Task: estimate the r²SCAN+U result for BaMnCr₂O₈ [P3̄m1, no. 164].
Answer: average Ba Bader charge 1.70 e, average Mn Bader charge 1.71 e, average Cr Bader charge 2.20 e and average O Bader charge -0.97 e

Task: estimate the r2SCAN result for Zr₂Pt₃CuSi₄ [P4̄m2, no. 115].
Answer: formation energy -0.9 eV per atom